compound; space group; case; method; result
Sr2SnO4; P42/ncm, No. 138; Re dopant on a Sn site, 1 out of 4; HSE06 hybrid DFT; "calculated energy gap between occupied and unoccupied states 2.300 eV; total spin moment per cell 3 Bohr magnetons; maximum site-projected spin moment 1.729 Bohr magnetons"
La2PbI2; R-3m; neutral Pb vacancy, 35-atom cell; DFT-LDA; calculated energy gap between occupied and unoccupied states 0.000 eV
H2Cd2O3; -; neutral H-site vacancy in a sheet, calculated in a cell of 28 atoms; HISS; "calculated energy gap between occupied and unoccupied states 2.067 eV; total spin moment per cell 1 Bohr magnetons; maximum site-projected spin moment 0.830 Bohr magnetons"
CuSn2As3; Cc, No. 9; Si dopant on an As site (site 2 of 3), 1 out of 18; HSE06 hybrid DFT; calculated energy gap between occupied and unoccupied states 0.000 eV
InNbO4; P2/c, No. 13; Sr dopant on a Nb site, 1 out of 4; DD-r2SCANH; "calculated energy gap between occupied and unoccupied states 2.521 eV; total spin moment per cell 3 Bohr magnetons; maximum site-projected spin moment 0.662 Bohr magnetons"
HgSe; P42/mnm, No. 136; -; DFT-LDA; calculated energy gap between occupied and unoccupied states 0.000 eV
ferroelectric LiTaO3; R3c; Co substituting for Ta, 1 in 8; LDA+U; calculated energy gap between occupied and unoccupied states 0.000 eV
In6AlSb7; Imm2, No. 44; neutral In-site vacancy (site 2 of 3), calculated in a cell of 28 atoms; GGA-PBEsol; calculated energy gap between occupied and unoccupied states 0.000 eV
FrPbCO3F; P-6m2; neutral Fr vacancy, 28-atom cell; HSE06 hybrid DFT; "calculated energy gap between occupied and unoccupied states 0.000 eV; total spin moment per cell 1 Bohr magnetons; maximum site-projected spin moment 0.093 Bohr magnetons"
RuSeTe; P213; neutral Ru-on-Te antisite, 24-atom cell; AM05; calculated energy gap between occupied and unoccupied states 0.105 eV
Ag2SnTe3; Fdd2, No. 43; Pb dopant on an Ag site (site 1 of 3), 1 out of 8; revTPSS; calculated energy gap between occupied and unoccupied states 0.000 eV
Bi4Si3O12; I-43d; W substituting for Bi, 1 in 8; HSE06 hybrid DFT; "calculated energy gap between occupied and unoccupied states 2.843 eV; total spin moment per cell 3 Bohr magnetons"